Sc₃ZnAl₃Ge₂ (P6̄2m), (0001) face, top layer Sc₃Zn, then Al₃Ge₂; r2SCAN; vacuum work function: 3.94 eV
Ca₄Ir₈As₇ (P2₁/m), (100) face, top layer half a plane of Ca, then As; r2SCAN; vacuum work function: 3.73 eV
Ni₂NbAl (Fm3̄m), (111) face, top layer Al, then Ni; r2SCAN; vacuum work function: 4.17 eV
rhodium monosilicide (P2₁/c), (001) face, top layer Rh, then Si; r2SCAN; vacuum work function: 4.61 eV